First-principles data

[BLYP] rhombohedral K2MgC2O6 [R-3m, No. 166], point defect B(C), 1 in 8 (remark: doubtful: it includes the strain energy of another functional's geometry): ΔE_sub = -1.37 eV
[LDA] orthorhombic ZrRhGe(010) surface [Pnma, No. 62], 4.0 Å film: workfunction = 4.69 eV
[r²SCAN+rVV10] Ni2AgIn [P-3m1]: DOS within ~0.4 eV of EF = 0.820 states/eV per atom
[GGA-PBEsol] stannite Ag2CdGeSe4(100) surface, 5.9 Å film: computed band gap = 1.12 eV
[GGA-PBEsol] monoclinic Ca3PdNi(010) surface [P21/m, No. 11], 8.3 Å film: DOS within ~0.2 eV of EF = 0.722 states/eV per atom
[r²SCAN] cubic NbV2 [Fd-3m, No. 227], point defect W(Nb), 1 in 8: DOS within ~0.4 eV of EF = 1.199 states/eV per atom
[SevenNet-0 (machine-learned potential)] tetragonal FePt2Zn [P4/mmm, No. 123]: ΔEf = -0.27 eV/atom
[GGA-PBEsol] trigonal Cd8Te3Se4S [P3m1, No. 156]: computed band gap = 0.32 eV
[GGA-PBEsol] orthorhombic BaCu2Si [Pmmn, No. 59]: DOS within ~0.2 eV of EF = 0.407 states/eV per atom, arithmetic mean of the Voigt and Reuss shear moduli = 26.46 GPa, polycrystalline Young's modulus (Hill) = 69.51 GPa, VRH Poisson's ratio = 0.313, polycrystalline longitudinal elastic wave velocity vl = 4.048 km s⁻¹, aggregate shear-wave velocity VS = 2.110 km s⁻¹
[HSE] Pb4GeTe5 [C2/m], neutral Pb vacancy (site 2 of 2), 30-atom cell, from the pure elements (remark: doubtful: it includes the strain energy of another functional's geometry): formation energy E_f = 2.07 eV
[HSE] monoclinic TiPt3Ag2 [P2/m, No. 10]: cell volume per atom = 15.8 Å³/atom
[r²SCAN] trigonal NaCaYF6 [P3, No. 143], point defect H(i)^0, 27-atom cell, from the pure elements (remark: doubtful: it includes the strain energy of another functional's geometry): formation energy E_f = 2.81 eV
[HSE] monoclinic YMoN3 [C2/c, No. 15]: computed widest DOS gap near the Fermi level EF = 3.012 eV, computed HOMO-LUMO gap = 3.012 eV
[GGA-PBEsol] monoclinic Mg2HfTi3O10 [Cm, No. 8]: computed band gap = 2.95 eV
[GGA-PBEsol] tetragonal BaSrW2O8(100) surface [I-4m2, No. 119], 11.8 Å film: computed smallest valence-to-conduction band gap at the same k-point = 4.548 eV
[SevenNet-0 (machine-learned potential)] rhombohedral Sc3GaAlN5 [R3m, No. 160], point defect P(N) (site 4 of 5), 1 in 20: ΔE_sub = 2.73 eV
[r²SCAN] tetragonal SrMg4Pd2 [P42/mnm, No. 136], point defect Au(Pd), 1 in 8: DOS within ~0.4 eV of EF = 0.399 states/eV per atom
[r²SCAN] monoclinic Au3Cu [C2/m, No. 12]: DOS within ~0.4 eV of EF = 0.288 states/eV per atom
[HSE] tetragonal MgSc2Al9 [P4/mmm, No. 123], point defect Vac(Sc)^0, 48-atom cell, from the pure elements (remark: doubtful: it includes the strain energy of another functional's geometry): formation energy E_f = 2.28 eV
[BEEF-vdW] MgZrNi2 [Fm-3m]: DOS within ~0.2 eV of EF = 0.739 states/eV per atom, average Fermi velocity = 4.429 10⁵ m/s
[r²SCAN+SOC] cubic V3W [Fm-3m, No. 225], point defect H(i)^0, 32-atom cell: DOS within ~0.4 eV of EF = 1.235 states/eV per atom
[HSE] monoclinic HfZr3Pt4Ga2Bi2 [C2, No. 5]: density ρ = 11.74 g/cm^3, average distance from each atom to its closest neighbor = 2.677 Å, lattice constant a = 8.952 Å, lattice parameter b = 12.62 Å, unit-cell edge length c = 6.328 Å, β angle of the conventional unit cell = 134.9 deg
[rev-vdW-DF2] WMoSTeSe2 [Cm]: effective mass of electrons = 0.60 m₀
[r²SCAN] monoclinic SnSi2 [Pm, No. 6], point defect Vac(Sn)^0 (site 1 of 4), 24-atom cell: largest displacement of a host atom = 2.909 Å